| Crystal | Space group | Case | Theory | Result | expt. |
|---|---|---|---|---|---|
| SnSiO4 | Cmmm | nitrogen substitutional on oxygen (4-fold site), substitution level 1/16 | DFT-PBEsol | cell length a 6.290 Å; unit cell dimension b 6.459 Å; length of lattice vector c 2.965 Å; average of the 4 shortest interatomic distances from the doping site 2.052 Å; per-atom volume change ΔV/V_0 0.877 % | - |
| wurtzite BN | - | - | DFT-PBE | cell length a 2.555 Å; length of lattice vector c 4.225 Å; theoretical density 3.450 g cm⁻³; mean distance to the closest neighbouring atom 1.567 Å; minimum interatomic distance 1.567 Å | a = 2.55, c = 4.213 Å (w-BN, 298 K, X-ray structural analysis), density = 3.48 g/cm³ (wurtzite, 300 K) |
| LiCuZr4S8 | I-4m2 | - | DFT-PBE | cell length a 7.434 Å; length of lattice vector c 10.51 Å | - |
| Th | Fm-3m | - | DFT-r2SCAN | cell length a 5.041 Å; theoretical density 12.03 g cm⁻³; mean distance to the closest neighbouring atom 3.564 Å; average distance from Th to its 12 nearest neighbors 3.564 Å | a = 5.084 Å (alpha, fcc, Cu type, 298 K, van Arkel-de Boer metal), density = 11.72 g/cm³ (ccp) |